Compound & Case & Method & Remark & Result \\
\hline
lone rhenium adatom on the bare (-111) facet of monoclinic-phase HfO$_2$ & no chemical reaction with the support & r2SCAN+rVV10 & this method missed its lab check; rests on an intact structure that is metastable against reacting with the surface & energy released on adsorbing a free atom from vacuum (positive if exothermic) 2.06 eV \\
low-cristobalite SiO$_2$ (101) facet terminated by single silanols at 4.9/nm² & C atom (in C4H10AlO3; bonded to 2 H, C and Al; one of 2 alike) of the adsorbed product of the step O-AlEt2* + O3 → O-AlEt(CH2CH2-OOOH)* (earlier: AlEt3 monomer binds at O-H and loses Et as C2H6), coverage 0.61 × 10¹⁴ cm⁻² & r2SCAN on r2SCAN+rVV10 geometries & the product may have lower forms & ground-state QTAIM charge of C -0.61 e; Bader charge on core-ionised C, counting the hole's positive charge -1.30 e; screening electrons gained by the adsorbate with the core hole (Bader count, which overstates charge transfer) 0.09; spread of the C 1s initial-state shifts across like atoms (highest minus lowest) 0.08 eV \\